Calculated properties

r2SCAN meta-GGA gives gallium at the Σ5 (310)[001] symmetric tilt grain boundary in fcc copper (substituted for the most compressed Cu atom, one solute atom per 0.81 nm² of grain boundary) (remark: this method missed its lab check) a segregation energy from a substitutional site in bulk Cu (negative if bound) of -0.18 eV.

r2SCAN meta-GGA predicts that P on Si's site next to interstitial O in alpha-quartz SiO2 (P3221) (charge +1, C1 symmetry, atom: the defect's P, with 4 O as neighbours) has a single-atom (Einstein) wavenumber (stiffest axis, with all other atoms held) of 801 cm-1, a single-atom (Einstein) wavenumber (middle axis, with all other atoms held) of 788 cm-1 and a single-atom (Einstein) wavenumber (softest axis, with all other atoms held) of 691 cm-1.

ωB97X-D3(BJ) predicts that gaseous SeMe(CF3) (name: methyl(trifluoromethyl)selenium) has a shortest Se-C distance (center to ligand) of 1.939 Å, a longest Se-C distance (center to ligand) of 1.945 Å and a C-Se-C angle of 95 degrees.

r2SCAN on HSE06 geometries predicts that a pair made of a vacant nitrogen site and interstitial hydrogen (Va$_{\mathrm{N}}$–H$_{\mathrm{i}}$) in sinoite (Si$_2$N$_2$O) (charge -1, spin 1/2, about C1 symmetry, nucleus: N with 3 Si at 1.71 to 1.78 Å, 3.21 Å from the atom with the most spin) (remark: this charge is never the stable one; in a test radical the isotropic part was over 25% off the all-electron value) has an isotropic ¹⁴N hyperfine coupling a of 32.6 MHz and an axial ¹⁴N hyperfine coupling b (A∥ = a + 2b) of 2.29 MHz.

harmonic transition-state theory on rev-vdW-DF2 gives the surface reaction AlClF_ads → AlCl_ads + F_ads on RhAl(110), Al/Rh termination (remark: this method missed its lab check on barriers) a log10 of the forward rate constant in s⁻¹ (200 °C) of 4.2, a log10 of the forward rate constant in s⁻¹ (300 °C) of 5.8, a log10 of the forward rate constant in s⁻¹ (400 °C) of 6.9 and a log10 of the backward rate constant in s⁻¹ (300 °C, per site at unit coverages) of 10.7.

ωB97M-V/SMD//B3LYP-D4 with no outer waters predicts that [Ru(C$_5$H$_7$O$_2$)(H$_2$O)$_4$]2+ (solvent: water) (octahedral, doublet, ligand bound by 2 carbonyl O; ligand, in any protonation state: acetylacetonate) has an intrinsic atomic orbital charge on Ru of 1.39 e, an intrinsic atomic orbital charge on the acetylacetonate ligand of -0.28 e, a mean intrinsic atomic orbital charge per water ligand of 0.22 e, an intrinsic atomic orbital charge on the most positive H of 0.452 e and a spin population on Ru of 0.90.

HSE06 on r2SCAN geometries predicts that a Zn atom (bonded to 4 O; 3.37 Å from the defect) at interstitial H (charge -1; as H on metal; nearest metals Zn at 1.6 Å, Zn at 2.0 Å, Zn at 2.5 Å, Zn at 2.7 Å and Zn at 3.1 Å) in amorphous In-Ga-Zn-O (In:Ga:Zn = 1:1:4) (remark: such values missed their lab check; a learned potential made the glass; usually not the lowest form at this charge) has a quadrupole coupling C_Q of ⁶⁷Zn of 12.8 MHz.

r2SCAN + Landauer transport predicts that Cl guest atoms at the symmetric (11$\bar{2}$1)[1$\bar{1}$00] tilt boundary of hcp Ru (substitutional solute on the Ru site, 4.77 atoms nm⁻²) (remark: this method missed its lab check on pure metals' clean boundaries; the solute changed the boundary's structure) has a specific resistance added to the clean boundary's of 0.236 fΩ m², a specific resistance of 0.632 fΩ m², a mean electron reflection probability of 49.8 % and a Landauer conductance per area of 0.7883 ×10¹⁵ S/m².